First-principles data

Q: What does r²SCAN give for a vanadium substitutional on silicon complexed with an aluminum substitutional on silicon in 4H-SiC (4H, q = 0, Si site with 4 C at 1.89–1.90 Å and Si site with 4 C at 1.88–1.89 Å) (remark: such values missed their lab check)?
A: The initial-state Si 2p core-level binding energy shift relative to the pristine crystal, averaged over 2 atoms at 4.1 Å from the defect center (lower value of 2 inequivalent site types at that distance) is -0.17 eV, the initial-state ΔEB(Si 2p) w.r.t. perfect crystal (avg. of 2 atoms at r = 4.1 Å from defect center, higher-valued of 2 site types at this r) is 0.19 eV, the initial-state shift in C 1s core-electron binding energy (ΔCEBE) from its perfect-crystal value, for a single atom 4.5 Å from the defect center is 0.20 eV and the initial-state shift in Si 2p core-electron binding energy (ΔCEBE) from its perfect-crystal value, for a single atom 4.6 Å from the defect center is 0.17 eV.

Task: estimate the r²SCAN result for a vacancy on the oxygen sublattice complexed with a lanthanum substitutional on zirconium (V_O–La_Zr) in zircon-type ZrSiO4 (charge state -1) (remark: such values missed their lab check; the frozen core may make Si's shifts 10 to 20% too large).
Answer: initial-state shift in Si 2p core-electron binding energy (ΔCEBE) from its perfect-crystal value, for a single atom 2.4 Å from the defect center -0.94 eV and initial-state shift in Si 2p core-electron binding energy (ΔCEBE) from its perfect-crystal value, for a single atom 3.0 Å from the defect center -0.43 eV